Computed values

With HSE06 + Boltzmann transport with a constant mean free path, we obtain for Pt5Al3 (Pbam) (r2SCAN structure, axes c < a < b) (remark: the same calculation in r2SCAN missed its lab check) an apparent carrier density 1/(e·abs(⟨RH⟩)) at 295 K of 1.09 ×10²² cm⁻³ and a Hall mobility per nm of mean free path at 295 K of 2.93 cm²/Vs.
With PBEsol + Boltzmann transport with a constant mean free path, we obtain for Pt5P2 (C2/c) (r2SCAN structure, axes b < c < a) (remark: the same calculation in r2SCAN missed its lab check) an apparent carrier density 1/(e·abs(⟨RH⟩)) at 295 K of 10.5 ×10²² cm⁻³ and a Hall mobility per nm of mean free path at 295 K of 0.335 cm²/Vs.
With r2SCAN + Boltzmann transport with a constant mean free path, we obtain for D019 WIr3 (P63/mmc) (r2SCAN structure) (remark: this method missed its lab check; the bands' parts of the mean Hall coefficient nearly cancel, so unequal scattering could change even its sign) an apparent carrier density 1/(e·abs(⟨RH⟩)) at 295 K of 11.6 ×10²² cm⁻³ and a Hall mobility per nm of mean free path at 295 K of 0.518 cm²/Vs.
Calculations on LaGeI (P-3m1) (r2SCAN structure) with LAK + Boltzmann transport with a constant mean free path (remark: the same calculation in r2SCAN missed its lab check; without dispersion, so weakly bound layers or chains may lie too far apart; so anisotropic that a polycrystal's value can lie far from the mean; numerically unsure, as it hardly conducts in one direction) yield an apparent carrier density 1/(e·abs(⟨RH⟩)) at 295 K of 0.259 ×10²² cm⁻³.
With r2SCAN+SOC + Boltzmann transport with a constant mean free path, we obtain for CsK2 (P63/mmc) (r2SCAN structure) (remark: the same calculation in r2SCAN missed its lab check) an apparent carrier density 1/(e·abs(⟨RH⟩)) at 295 K of 1.36 ×10²² cm⁻³ and a Hall mobility per nm of mean free path at 295 K of 1.24 cm²/Vs.
With LAK + Boltzmann transport with a constant mean free path, we obtain for LaNiPO (P4/nmm) (r2SCAN structure) (remark: the same calculation in r2SCAN missed its lab check; so anisotropic that a polycrystal's value can lie far from the mean; numerically unsure, as it hardly conducts in one direction) an apparent carrier density 1/(e·abs(⟨RH⟩)) at 295 K of 20.3 ×10²² cm⁻³.
With LAK + Boltzmann transport with a constant mean free path, we obtain for Lu2Pd2In (P4/mbm) (r2SCAN structure) (remark: the same calculation in r2SCAN missed its lab check) an apparent carrier density 1/(e·abs(⟨RH⟩)) at 295 K of 2.05 ×10²² cm⁻³ and a Hall mobility per nm of mean free path at 295 K of 1.41 cm²/Vs.
With HSE06 + Boltzmann transport with a constant mean free path, we obtain for CaNi2Si (P63/mmc) (r2SCAN structure) (remark: the same calculation in r2SCAN missed its lab check; so anisotropic that a polycrystal's value can lie far from the mean) an apparent carrier density 1/(e·abs(⟨RH⟩)) at 295 K of 4.53 ×10²² cm⁻³ and a Hall mobility per nm of mean free path at 295 K of 1.33 cm²/Vs.
Calculations on Pd2PbBi (Cm) (r2SCAN structure, axes c < a < b) with LAK + Boltzmann transport with a constant mean free path (remark: the same calculation in r2SCAN missed its lab check; the mean Hall coefficient's sign depends on the scattering that is assumed) yield an apparent carrier density 1/(e·abs(⟨RH⟩)) at 295 K of 8.37 ×10²² cm⁻³ and a Hall mobility per nm of mean free path at 295 K of 0.372 cm²/Vs.
With r2SCAN+SOC + Boltzmann transport with a constant mean free path, we obtain for GeNb3S6 (P63/mcm) (r2SCAN structure) (remark: the same calculation in r2SCAN missed its lab check; so anisotropic that a polycrystal's value can lie far from the mean) an apparent carrier density 1/(e·abs(⟨RH⟩)) at 295 K of 0.500 ×10²² cm⁻³ and a Hall mobility per nm of mean free path at 295 K of 3.54 cm²/Vs.
With PBEsol + Boltzmann transport with a constant mean free path, we obtain for YNi4As2 (P42/mnm) (r2SCAN structure) (remark: the same calculation in r2SCAN missed its lab check) an apparent carrier density 1/(e·abs(⟨RH⟩)) at 295 K of 5.64 ×10²² cm⁻³ and a Hall mobility per nm of mean free path at 295 K of 0.651 cm²/Vs.
With r2SCAN+SOC + Boltzmann transport with a constant mean free path, we obtain for Pt7Cu (Fm-3m) (r2SCAN structure) (remark: the same calculation in r2SCAN missed its lab check; the mean Hall coefficient's sign depends on the scattering that is assumed) an apparent carrier density 1/(e·abs(⟨RH⟩)) at 295 K of 97.6 ×10²² cm⁻³ and a Hall mobility per nm of mean free path at 295 K of 0.108 cm²/Vs.
With PBEsol + Boltzmann transport with a constant mean free path, we obtain for ζ-CoZn13 (r2SCAN structure, axes c < b < a) (remark: the same calculation in r2SCAN missed its lab check) an apparent carrier density 1/(e·abs(⟨RH⟩)) at 295 K of 4.19 ×10²² cm⁻³ and a Hall mobility per nm of mean free path at 295 K of 0.877 cm²/Vs.
Calculations on stannite-type Cu2ZnGeTe4 (r2SCAN structure) with r2SCAN+SOC + Boltzmann transport with a constant mean free path (remark: the same calculation in r2SCAN missed its lab check; without dispersion, so weakly bound layers or chains may lie too far apart; its Fermi surface is small, so slight doping could change this greatly; it has a gap, or nearly one, in some functional, so may be no metal) yield an apparent carrier density 1/(e·abs(⟨RH⟩)) at 295 K of 0.0676 ×10²² cm⁻³ and a Hall mobility per nm of mean free path at 295 K of 2.71 cm²/Vs.
With HSE06 + Boltzmann transport with a constant mean free path, we obtain for C49 HfSi2 (Cmcm) (r2SCAN structure, axes c < a < b) (remark: the same calculation in r2SCAN missed its lab check; so anisotropic that a polycrystal's value can lie far from the mean) an apparent carrier density 1/(e·abs(⟨RH⟩)) at 295 K of 0.384 ×10²² cm⁻³ and a Hall mobility per nm of mean free path at 295 K of 7.30 cm²/Vs.
With PBEsol + Boltzmann transport with a constant mean free path, we obtain for ZrBe5 (P6/mmm) (r2SCAN structure) (remark: the same calculation in r2SCAN missed its lab check) an apparent carrier density 1/(e·abs(⟨RH⟩)) at 295 K of 0.792 ×10²² cm⁻³ and a Hall mobility per nm of mean free path at 295 K of 3.96 cm²/Vs.
With HSE06 + Boltzmann transport with a constant mean free path, we obtain for Ni2SbTe2 (P63/mmc) (r2SCAN structure) (remark: the same calculation in r2SCAN missed its lab check; without dispersion, so weakly bound layers or chains may lie too far apart; so anisotropic that a polycrystal's value can lie far from the mean) an apparent carrier density 1/(e·abs(⟨RH⟩)) at 295 K of 1.00 ×10²² cm⁻³ and a Hall mobility per nm of mean free path at 295 K of 2.77 cm²/Vs.
Calculations on Lu3Ge4 (Cmcm) (r2SCAN structure, axes a < b < c) with r2SCAN + Boltzmann transport with a constant mean free path (remark: this method missed its lab check) yield an apparent carrier density 1/(e·abs(⟨RH⟩)) at 295 K of 1.05 ×10²² cm⁻³ and a Hall mobility per nm of mean free path at 295 K of 2.23 cm²/Vs.
Calculations on Li2Sb (P-62c) (r2SCAN structure) with r2SCAN + Boltzmann transport with a constant mean free path (remark: this method missed its lab check; may not be converged; so anisotropic that a polycrystal's value can lie far from the mean) yield an apparent carrier density 1/(e·abs(⟨RH⟩)) at 295 K of 0.833 ×10²² cm⁻³ and a Hall mobility per nm of mean free path at 295 K of 1.32 cm²/Vs.
Calculations on RhGe4 (P3121) (r2SCAN structure) with LAK + Boltzmann transport with a constant mean free path (remark: the same calculation in r2SCAN missed its lab check; so anisotropic that a polycrystal's value can lie far from the mean) yield an apparent carrier density 1/(e·abs(⟨RH⟩)) at 295 K of 0.495 ×10²² cm⁻³ and a Hall mobility per nm of mean free path at 295 K of 3.49 cm²/Vs.
With PBEsol + Boltzmann transport with a constant mean free path, we obtain for Na (Im-3m) (r2SCAN structure) (remark: the same calculation in r2SCAN missed its lab check) an apparent carrier density 1/(e·abs(⟨RH⟩)) at 295 K of 2.66 ×10²² cm⁻³ and a Hall mobility per nm of mean free path at 295 K of 1.65 cm²/Vs.
With r2SCAN + Boltzmann transport with a constant mean free path, we obtain for LuNiGa4 (Cmcm) (r2SCAN structure, axes a < c < b) (remark: this method missed its lab check; so anisotropic that a polycrystal's value can lie far from the mean) an apparent carrier density 1/(e·abs(⟨RH⟩)) at 295 K of 2.64 ×10²² cm⁻³ and a Hall mobility per nm of mean free path at 295 K of 1.50 cm²/Vs.
Calculations on PbTaSe2 (P-6m2) (r2SCAN structure) with r2SCAN + Boltzmann transport with a constant mean free path (remark: this method missed its lab check; the lattice has imaginary phonons at 295 K in one or more functionals; so anisotropic that a polycrystal's value can lie far from the mean) yield an apparent carrier density 1/(e·abs(⟨RH⟩)) at 295 K of 1.36 ×10²² cm⁻³ and a Hall mobility per nm of mean free path at 295 K of 2.36 cm²/Vs.
Calculations on Hg (P6/mmm) (r2SCAN structure) with PBEsol + Boltzmann transport with a constant mean free path (remark: the same calculation in r2SCAN missed its lab check; the lattice has imaginary phonons at 295 K in one or more functionals) yield an apparent carrier density 1/(e·abs(⟨RH⟩)) at 295 K of 0.584 ×10²² cm⁻³ and a Hall mobility per nm of mean free path at 295 K of 3.88 cm²/Vs.
Calculations on Mg2Ir5GaB2 (P4/mbm) (r2SCAN structure) with PBEsol + Boltzmann transport with a constant mean free path (remark: the same calculation in r2SCAN missed its lab check) yield an apparent carrier density 1/(e·abs(⟨RH⟩)) at 295 K of 2.06 ×10²² cm⁻³ and a Hall mobility per nm of mean free path at 295 K of 1.91 cm²/Vs.
Calculations on La2Te5 (Cmcm) (r2SCAN structure, axes a < c < b) with r2SCAN+SOC + Boltzmann transport with a constant mean free path (remark: the same calculation in r2SCAN missed its lab check; without dispersion, so weakly bound layers or chains may lie too far apart; the mean Hall coefficient's sign depends on the scattering that is assumed; may not be converged; so anisotropic that a polycrystal's value can lie far from the mean; numerically unsure, as it hardly conducts in one direction) yield an apparent carrier density 1/(e·abs(⟨RH⟩)) at 295 K of 0.403 ×10²² cm⁻³.
Calculations on HgIn (R-3m) (r2SCAN structure) with HSE06 + Boltzmann transport with a constant mean free path (remark: the same calculation in r2SCAN missed its lab check) yield an apparent carrier density 1/(e·abs(⟨RH⟩)) at 295 K of 18.4 ×10²² cm⁻³ and a Hall mobility per nm of mean free path at 295 K of 0.415 cm²/Vs.
With PBEsol + Boltzmann transport with a constant mean free path, we obtain for HfNiGe (Pnma) (r2SCAN structure, axes b < a < c) (remark: the same calculation in r2SCAN missed its lab check; so anisotropic that a polycrystal's value can lie far from the mean) an apparent carrier density 1/(e·abs(⟨RH⟩)) at 295 K of 0.327 ×10²² cm⁻³ and a Hall mobility per nm of mean free path at 295 K of 1.88 cm²/Vs.
Calculations on Hf5CuPb3 (P63/mcm) (r2SCAN structure) with PBEsol + Boltzmann transport with a constant mean free path (remark: the same calculation in r2SCAN missed its lab check; may not be converged; so anisotropic that a polycrystal's value can lie far from the mean) yield an apparent carrier density 1/(e·abs(⟨RH⟩)) at 295 K of 4.42 ×10²² cm⁻³ and a Hall mobility per nm of mean free path at 295 K of 0.745 cm²/Vs.
Calculations on TiS (P-6m2) (r2SCAN structure) with r2SCAN + Boltzmann transport with a constant mean free path (remark: this method missed its lab check) yield an apparent carrier density 1/(e·abs(⟨RH⟩)) at 295 K of 0.218 ×10²² cm⁻³ and a Hall mobility per nm of mean free path at 295 K of 3.31 cm²/Vs.
With r2SCAN + Boltzmann transport with a constant mean free path, we obtain for tetragonal YSi2 (r2SCAN structure) (remark: this method missed its lab check) an apparent carrier density 1/(e·abs(⟨RH⟩)) at 295 K of 2.97 ×10²² cm⁻³ and a Hall mobility per nm of mean free path at 295 K of 1.70 cm²/Vs.
Calculations on Zr5CSb3 (P63/mcm) (r2SCAN structure) with HSE06 + Boltzmann transport with a constant mean free path (remark: the same calculation in r2SCAN missed its lab check) yield an apparent carrier density 1/(e·abs(⟨RH⟩)) at 295 K of 0.641 ×10²² cm⁻³ and a Hall mobility per nm of mean free path at 295 K of 3.53 cm²/Vs.